Calculated properties

At the HSE06 level, monoclinic ordered Ba₁.₅Sr₁.₅Sn₀.₅Ge₁.₅Pb (C2) shows an E_f of -0.65 eV per atom.

According to PBEsol, Ag2ZnSiTe4 (I-4) has an E_f of -0.13 eV per atom.

At the rVV10 level, NiMnO2F2 (Cmmm) (remark: not the ground state) shows an E_f of -1.71 eV per atom.

According to LAK, Cd6S5Te (C2) (remark: doubtful: it includes the strain energy of another functional's geometry) has an E_f of -0.86 eV per atom.

At the PBEsol level, trigonal Co₃Ni₅Al₄ (P3m1) shows an E_f of -0.43 eV per atom.

According to r2SCAN, monoclinic Pt₁₀CoNi (P2/m) (remark: not the ground state) has an E_f of -0.02 eV per atom.

According to LDA, Au3AgIn4 (R3) has an E_f of -0.16 eV per atom.

At the vdW-DF2 level, monoclinic Zr₂TiS₄Se₂ (Cm) (remark: doubtful: it includes the strain energy of another functional's geometry) shows an E_f of -1.55 eV per atom.

According to r2SCAN, monoclinic Ga₄BAs₃Sb₂ (Cm) has an E_f of -0.21 eV per atom.

At the SCAN level, tetragonal Al₄PBiSb₂ (I4̄2m) (remark: doubtful: it includes the strain energy of another functional's geometry) shows an E_f of -0.22 eV per atom.

At the rev-vdW-DF2 level, monoclinic W₃Se₃S₂Te (Cm) shows an E_f of -0.59 eV per atom.

According to PET-OMat-S (machine-learned potential), orthorhombic FeCoMn (Pnma) has an E_f of 0.01 eV per atom.

At the r2SCAN level, trigonal Ni₃AuSn₂ (P3m1) shows an E_f of -0.10 eV per atom.

At the PBEsol level, cubic V₆WSi (Pm3̄) shows an E_f of -0.24 eV per atom.

At the PET-OMat-S (machine-learned potential) level, FeGa2 (Fddd) shows an E_f of -0.07 eV per atom.

At the vdW-DF-cx level, orthorhombic ordered Sc₀.₆₂₅Ga₀.₃₇₅N (C222) (remark: doubtful: it includes the strain energy of another functional's geometry) shows an E_f of -1.58 eV per atom.

According to optB88-vdW, monoclinic Pt₂NiAgCu₈ (P2/m) (remark: doubtful: it includes the strain energy of another functional's geometry) has an E_f of -0.01 eV per atom.

According to PBEsol, cubic ordered Ta₀.₂₅Nb₀.₇₅C (Pm3̄m) has an E_f of -0.66 eV per atom.

At the BLYP level, Ti2RuNiBi2 (I-42d) (remark: doubtful: it includes the strain energy of another functional's geometry) shows an E_f of -0.14 eV per atom.

According to HSE06, tetragonal Ti₁₀Zn₈GaGe (I4/mmm) has an E_f of -0.22 eV per atom.

At the SevenNet-0 (machine-learned potential) level, Zr5Ni3 (P4/mmm) shows an E_f of -0.25 eV per atom.

According to PET-OMat-S (machine-learned potential), rhombohedral Al₇P₂AsSb₄ (R3m) has an E_f of -0.27 eV per atom.

According to HSE06, trigonal Cr₂MoVN₄ (P3m1) (P3m1-type order, 4% pairs of dissimilar atoms) (remark: doubtful: it includes the strain energy of another functional's geometry) has an E_f of -0.38 eV per atom.

At the LDA level, trigonal ordered HgBeSe₀.₅Te₁.₅ (P3m1) (remark: doubtful: it includes the strain energy of another functional's geometry) shows an E_f of -0.19 eV per atom.

According to r2SCAN+rVV10, GaBiC (R-3m) has an E_f of 0.73 eV per atom.

At the rev-vdW-DF2 level, monoclinic ZrTeS₄ (P2/m) shows an E_f of -0.87 eV per atom.

According to SevenNet-0 (machine-learned potential), tetragonal ordered Cd₀.₅Mg₀.₅O (I4̄2d) has an E_f of -1.84 eV per atom.

According to PBEsol, monoclinic FeSn (iron monostannide) (C2/m) (FM) has an E_f of -0.02 eV per atom.

According to TPSS, HgIn4P4Se (R3m) (remark: doubtful: it includes the strain energy of another functional's geometry) has an E_f of -0.20 eV per atom.

At the RPA@r2SCAN level, hexagonal Ti₄InCN₂ (P6̄m2) shows an E_f of -1.15 eV per atom.

According to r2SCAN, tetragonal FeTi₂Si₂ (P4/mbm) (remark: doubtful) has an E_f of -0.66 eV per atom.

At the rev-vdW-DF2 level, CaTi2In4 (I4/mmm) shows an E_f of -0.24 eV per atom.